Computed values

PBE0 run on Cd5ZnS3Se3 (space group P3m1) finished: theoretical maximum bandgap in the neighbourhood of the Fermi energy = 2.374 eV, theoretical E_gap (HOMO-LUMO) = 2.374 eV
PBEsol run on K2LiAlP2 (potassium lithium aluminum phosphide) (space group Ibam) finished: theoretical maximum bandgap in the neighbourhood of the Fermi energy = 1.899 eV, theoretical E_gap (HOMO-LUMO) = 1.899 eV